AuI (space group #164) by PBEsol+D3(BJ) → lowest optical phonon at the zone centre (negative if imaginary) 42.03 cm⁻¹
MgHN (space group #40) by DD-PBE0 → calculated band gap 4.71 eV
Al6RhIrTi (space group #99) by PET-OMat-S (machine-learned potential) → elastic constant C44 59.18 GPa, Poisson's ratio (Hill average) 0.294, longitudinal speed of sound in a polycrystal 5.748 km/s, transverse speed of sound in a polycrystal 3.102 km/s, elastic Debye temperature 394.0 K
Nb2Pd3 (space group Immm), +1.5% uniaxial strain along [010] by DFT-HSE06 → volume 15.8 Å³ per atom
Ca4AsSbO (space group #107), -0.8% equibiaxial strain in (100) by DFT-PBEsol (remark: without LO-TO splitting) → highest zone-center phonon frequency 403 cm⁻¹
GaIn3P2Sb2 (space group #12), using the In3GaAs2Sb2 cell parameters by DFT (LDA) → density of states within about 0.2 eV of the Fermi level 0.514 states/eV per atom
BaO4IBr (space group #41) by AM05 → calculated band gap 1.38 eV
Cs2SbOCl5 (space group #107) by TM (remark: doubtful) → hole mass (harmonic mean over directions) 3.758 m_e
YLi3P2 (space group #164) by PET-OMAD-S (machine-learned potential) → shear modulus (Hill average) 51.64 GPa, Young's modulus (Hill average) 121.9 GPa, elastic constant C11 142.0 GPa, elastic constant C12 28.20 GPa, elastic constant C13 24.69 GPa, elastic constant C33 132.7 GPa
SnSrNa2S4 (space group #121) by DFT-r2SCAN → formation energy -1.36 eV per atom
BiNa2KBr6 (space group #146) by DFT-r2SCAN → calculated smallest direct gap 4.093 eV
Zn2Au8ScHf (space group #2) by optB88-vdW → calculated band gap 0.00 eV
HfLa2SrO6 (space group #146) by BLYP → calculated band gap 4.35 eV
HfSi3C4 (space group #115) by mBEEF → mean electron effective mass 0.37 electron masses
AgPdRhTi (space group #47), using the ZrRhPdAg cell parameters by HSE12 → calculated band gap 0.00 eV
GaSrB2O6 (space group #148), +1% equibiaxial strain in (0001) by DFT-PBEsol (remark: without LO-TO splitting) → highest zone-center phonon frequency 1210 cm⁻¹